Simulation summary

* CaPt3Ga4 (space group P4/mmm): PET-OMAD-S (machine-learned potential) volume 18 Å³/atom
* Fr2LuAgI3Br3 (space group Fmm2): PBEsol volume 38 Å³/atom
* Ru2NiAl3 (space group P-3m1): r2SCAN volume 13 Å³/atom
* AgIn2Sn (space group P4mm): PET-OMat-S (machine-learned potential) volume 25 Å³/atom
* GaAl3As3Sb (space group P3m1), +1.2% biaxial strain in the (0001) plane: PET-MAD-S 1.6 (machine-learned potential) volume 25 Å³/atom
* CuHg2GaSe4 (space group I-42m): HSE06 volume 26 Å³/atom
* Na2BeGeS4 (space group I-4): LDA volume 20 Å³/atom
* xenon difluoride (XeF2) (space group I4/mmm): r2SCAN+D3(BJ) volume 21 Å³/atom
* ordered Mg0.5Cd0.5Te (space group P4/mmm): HSEsol volume 26 Å³/atom
* TaTi3C4 (space group Cmmm): r2SCAN volume 10 Å³/atom
* AgBiOSe (space group P4/nmm): PBEsol volume 18 Å³/atom
* LaGeS (space group P4/nmm): r2SCAN+SOC volume 24 Å³/atom
* Cs2PdH3Cl (space group Amm2): PBEsol volume 24 Å³/atom
* VNbRh6 (space group P4/mmm): PBEsol volume 14 Å³/atom
* Ca3PBr3 (space group Pm-3m), uniaxially strained by -1.5% along [001]: PET-OMat-S (machine-learned potential) volume 29 Å³/atom
* CsKH2S2 (space group Pm), -1% biaxial strain parallel to (100): r2SCAN volume 27 Å³/atom
* CaHSCl (space group P6_3mc): PBEsol volume 23 Å³/atom
* Cd7S2Se2Te3 (space group R3m): SG4 volume 30 Å³/atom
* ScZrV2Sb2 (space group I4mm): LDA volume 18 Å³/atom
* LaGd3Y4Bi4 (space group C2/m): r2SCAN volume 30 Å³/atom
* Ti2ZrN3 (space group I4/mmm): LDA volume 10 Å³/atom
* InGa2N2As (space group Imm2), +0.75% biaxial strain parallel to (001): PBEsol volume 16 Å³/atom
* Cd4Hg3S6Se (space group R3m), pressure: 1 GPa: HSE06 volume 26 Å³/atom
* BeZnSeTe (space group Pmm2), uniaxially strained by +2.4% along [001]: r2SCAN volume 23 Å³/atom